First-principles data

Re2SrGe2 [I4/mmm, No. 139] by r2SCAN -> average volume per atom 19.2 Å3/atom